[PBEsol] HfTi2ZrO8 in Pmm2: direction-averaged hole mass m_h (harmonic mean) = 1.786 m_0
[GFN1-xTB (tight binding)] ordered Ge₀.₁₂₅Si₀.₈₇₅ in Pmm2, No. 25, sheared by +3% between the [100] and [010] axes (remark: doubtful: the gap is so narrow that the bands may be inverted): direction-averaged hole mass m_h (harmonic mean) = 0.281 m_0